Within r2SCAN+rVV10, C₆H₈N₄S (C2/c) is found to have an energy above hull of 194 meV/atom, a cohesive energy of 4.62 eV/atom and a density of 1.57 g/cm³.
Y₂AgAu₃Zn₄ (P4̄m2) was studied in r²SCAN, where its mean Bader charge (Y) equals 1.81 e, its mean Bader charge (Ag) equals -0.31 e, its mean Bader charge (Au) equals -1.28 e and its mean Bader charge (Zn) equals 0.13 e.
MnPt₆In (Fm3̄m) was studied in r²SCAN, where its sizes of spin moments (with spin-orbit coupling, Mn) equals 4.18 μB.
Within r²SCAN, La2MgIr3As4 (P-4m2) is found to have a permittivity at 633 nm (ε1) of 3.5 and a permittivity at 633 nm (ε2) of 11.
La₂Rh₃PtGe₄ (P4̄m2) was studied in r²SCAN, where its states at the Fermi level per eV per atom of its element (La 5d) equals 0.63, its states at the Fermi level per eV per atom of its element (La 4f) equals 0.067, its states at the Fermi level per eV per atom of its element (Rh 4d) equals 0.55, its states at the Fermi level per eV per atom of its element (Pt 5d) equals 0.41, its states at the Fermi level per eV per atom of its element (Ge 4s) equals 0.027 and its states at the Fermi level per eV per atom of its element (Ge 4p) equals 0.38.
C₁₃H₁₈ClNO₂S (P1̄) was studied in r2SCAN+rVV10, where its electrons per atom (filled shells, N 2p) equals 3.9, its band centre from the valence band top (filled shells, N 2p) equals -4.50 eV, its electrons per atom (filled shells, S 3p) equals 1.5, its band centre from the valence band top (filled shells, S 3p) equals -6.93 eV, its electrons per atom (filled shells, Cl 3p) equals 5.2 and its band centre from the valence band top (filled shells, Cl 3p) equals -2.01 eV.
Within HSE06, C₁₀H₇BrN₂ (P2₁/c) is found to have a calculated band gap of 4.02 eV.
Within r²SCAN, Ti₂Au₃Zn₃ (R3m) is found to have a plasma frequency of 3.29 eV, a rms Fermi velocity of 4.69 ×10⁵ m/s, a resistivity times mean free path of 22.0 ×10⁻¹⁶ Ω m², a lowest plasma frequency of 3.11 eV, a highest plasma frequency of 3.38 eV and a resistivity times mean free path along best axis of 20.9 ×10⁻¹⁶ Ω m².
CsNiP3O9 (R3) was studied in HSE06, where its calculated least direct gap equals 6.23 eV.
Within r2SCAN+rVV10, SrPaBr6 (C2/c) is found to have a sizes of spin moments (with spin-orbit coupling, Pa) of 0.89 μB and a net spin moment (with spin-orbit coupling) of 0.93 μB per formula unit.
Within r2SCAN with spin–orbit coupling, C₆H₇O₃F (P1) is found to have a valence spin splitting of 0.00 meV and a conduction spin splitting of 0.00 meV.
Zr₃Cu₂Al (P4/mmm) was studied in r²SCAN, where its states at the Fermi level equals 0.62 per eV per atom.
Within r²SCAN, Sr2Pd4Zn3Ge (P-4m2) is found to have a permittivity at 633 nm (ε1) of -10 and a permittivity at 633 nm (ε2) of 13.
Zr₄NiSi₄ (C2/m) was studied in r²SCAN, where its mean Bader basin volume (Zr) equals 14.9 Å³, its mean Bader basin volume (Ni) equals 15.2 Å³ and its mean Bader basin volume (Si) equals 18.9 Å³.
Within r²SCAN, Sr₂Pt₄Zn₃Sn (P4̄m2) is found to have a width of hyperbolic range of 0.00 eV and a mean interband ε2 from 800 to 2500 nm of 42.
Within r²SCAN, TaPd₆Sn (P4/mmm) is found to have a nearest neighbours (Pd–Pd) of 2.74 Å, a nearest neighbours (Ta–Pd) of 2.74 Å and a nearest neighbours (Pd–Sn) of 2.80 Å.
ThMgAsN (R3̄m) was studied in r2SCAN shifted to the HSE06 gap, where its refractive index at long wavelengths equals 2.83, its electronic permittivity equals 8.02, its refractive index at 589 nm equals 3.11, its birefringence at long wavelengths equals 0.181, its birefringence at 589 nm equals 0.309 and its onset of direct absorption at 1 per μm equals 2.19 eV.
BiScNbO₆ (P4₂nm) was studied in r²SCAN, where its nearest neighbours (Nb–O) equals 1.95 Å, its nearest neighbours (Sc–O) equals 2.10 Å and its nearest neighbours (Bi–O) equals 2.19 Å.
Ba₂AmB₆O₁₂ (R3̄) was studied in r²SCAN, where its net moment equals 0.33 μB per atom.
Sr₂LaNbN₄ (Pmn2₁) was studied in r²SCAN, where its shear modulus equals 14.7 GPa, its Young's modulus equals 41.7 GPa, its Poisson ratio equals 0.42, its density equals 4.94 g/cm³, its hydrostatic bulk modulus equals 77.4 GPa and its universal anisotropy index equals 30.
Within r2SCAN+rVV10, Cs3Pr2HoSe6 (C2/m) is found to have a mean electron mass of 0.49 electron masses.
Zn2Ti3O8 (C2/m) was studied in r²SCAN, where its elastic constant (C44) equals 81.2 GPa, its elastic constant (C55) equals 52.6 GPa, its elastic constant (C66) equals 37.9 GPa, its elastic constant (C15) equals 3.1 GPa, its elastic constant (C25) equals -28.2 GPa and its elastic constant (C35) equals -49.0 GPa.
Within r²SCAN, Zr₉Mo₄Si (P6₃/mmc) is found to have an energy of formation of -0.19 eV per atom.
Tl2BiAuBr6 (P1) was studied in r2SCAN+rVV10, where its electron mass (at 18° from the normal to the bc plane) equals 0.55 m_e, its electron mass (at 8° from b) equals 0.94 m_e and its electron mass (at 20° from [1−1−1]) equals 1.7 m_e.
Sr₃CaY₃Se₈ (R3̄m) was studied in r2SCAN+rVV10, where its interband ε2 (0.5 eV) equals 0.19, its interband ε2 (0.75 eV) equals 0.04, its interband ε2 (1 eV) equals 0.22, its interband ε2 (1.25 eV) equals 0.80, its interband ε2 (1.5 eV) equals 0.30 and its interband ε2 (2 eV) equals 0.10.
MgNiPt2 (Cmmm) was studied in r²SCAN, where its mean Bader basin volume (Mg) equals 4.8 Å³, its mean Bader basin volume (Ni) equals 11.0 Å³ and its mean Bader basin volume (Pt) equals 20.3 Å³.
NiCrTe₃ (R3̄) was studied in r²SCAN, where its states at Fermi level with spin-orbit coupling equals 0.35 per eV per atom.
Within r²SCAN, Fe₂Co (Cmmm) is found to have a states at the Fermi level of 0.36 per eV per atom.
Mn₂VSe₄ (C2/m) was studied in r²SCAN, where its elastic constant (C44) equals 18.9 GPa, its elastic constant (C55) equals 32.8 GPa, its elastic constant (C66) equals 35.4 GPa, its elastic constant (C15) equals -1.0 GPa, its elastic constant (C25) equals -0.7 GPa and its elastic constant (C35) equals 5.9 GPa.
Na2TlTiBr6 (P1) was studied in r2SCAN+U+rVV10, where its other spins edge below the valence band top equals 0.66 eV and its other spins edge above the conduction band bottom equals 0.66 eV.
Within r²SCAN, CaIr₆Ge₃Si (P6̄m2) is found to have an elastic constant (C11) of 370 GPa, an elastic constant (C12) of 163 GPa, an elastic constant (C13) of 164 GPa, an elastic constant (C33) of 335 GPa and an elastic constant (C44) of 108 GPa.
CeCoGe₂ (Cmcm) was studied in r²SCAN, where its electrons per atom (filled shells, Ge 4s) equals 1.3, its band centre from the Fermi level (filled shells, Ge 4s) equals -8.83 eV, its electrons per atom (filled shells, Ge 4p) equals 2.8 and its band centre from the Fermi level (filled shells, Ge 4p) equals -3.06 eV.